Calculated properties

formula & space group & case & method & remark & result & experimental value \\
\hline
Ga1 Sn7 & #215 & - & r2SCAN & - & enthalpy of formation 0.0 eV per atom & - \\
Ac1 As1 Bi1 Mg1 & #139 & - & r²SCAN+rVV10 & the magnetic order is undecided & largest atomic magnetic moment 0.12 μB; saturation magnetisation μ_0M_s 0.06 T; magnitude of the spin polarization at the Fermi level 48 % & - \\
Ga2 Mg1 N4 Si1 & #121 & - & a calculation of effective masses (r²SCAN on HSE06's structure, without spin-orbit coupling) & - & average effective mass of holes with the r²SCAN functional 1.24 m0; electron DOS mass 0.28 m0; electron effective mass in the lightest direction 0.27 m0; effective electron mass m$_{n}$* in the direction of largest mass 0.32 m0; vertical energy gap from the conduction band edge to the next band up 0.58 eV; m*$_{DOS}$,h 1.90 m0 & - \\
Li$_{4}$Al$_{3}$Ge$_{3}$O$_{12}$I sodalite & - & - & r2SCAN & - & volumetric mass density 3.23 g/cm3; ΔE vs. competing phases -6 meV/atom; cohesive energy 5.20 eV per atom & - \\
Ca2 I1 P1 & #166 & - & r²SCAN+rVV10 & - & enthalpy of formation -1.6 eV per atom & - \\
Cd1 P2 Sr2 & #59 & - & DD-r²SCANH with spin-orbit coupling & - & difference between the lowest direct and fundamental band gaps (E$_{dir}$ − E$_{g}$) in DD-r2SCANH 0.00 eV & - \\
As1 S1 Sn2 & #166 & compare: mixture & PBE & - & V$_{atom}$ (PBE) 24.50 Å³/atom; PBE formation energy -0.186 eV per atom & - \\
F2 K1 O1 Sc1 & #123 & - & Slack's formula on r²SCAN's elastic constants & - & phonon thermal conductivity at T = 300 K (Slack model) 21.9 W m-1 K-1 & - \\
YCI & C2/m & - & PBEsol & - & volumetric mass density 5.21 g/cm3; DOS at the Fermi level 0.29 per eV per atom & - \\
As1 Nb3 O16 Y4 & #3 & - & r²SCAN+rVV10 & - & enthalpy of formation -3.3 eV per atom & - \\
Sc3Ir3SnP2 & P-62m & - & a learned potential, which relaxed it where DFT didn't & - & equilibrium volume predicted by a machine-learned interatomic potential 16.17 Å³/atom; formation energy of the structure optimised solely with a machine-learnt potential -1.123 eV per atom; energy above hull (E$_{hull}$) from relaxation with only a machine learning interatomic potential 3 meV/atom & - \\
Cu1 H2 Rb1 & #71 & - & r2SCAN & - & volumetric mass density 3.62 g/cm3; ΔE vs. competing phases -63 meV/atom; cohesive energy 2.52 eV per atom & - \\
Cs2LaAcO4 & P-3m1 & - & HSE06 & - & calculated bandgap energy 4.1 eV & - \\
K1 N1 O2 W1 & #28 & - & r²SCAN+rVV10 & - & enthalpy of formation -1.7 eV per atom & - \\
thallium thiocyanate & #160 & - & r2SCAN & - & enthalpy of formation 0.0 eV per atom & TlSCN (Pbcm): formation enthalpy 0.0737 eV/atom (single crystal, 298 K) \\
LiSrHg2 & Fm-3m & - & r2SCAN & - & volumetric mass density 7.85 g/cm3; ΔE vs. competing phases 69 meV/atom; cohesive energy 1.48 eV per atom; DOS at the Fermi level 0.71 per eV per atom & - \\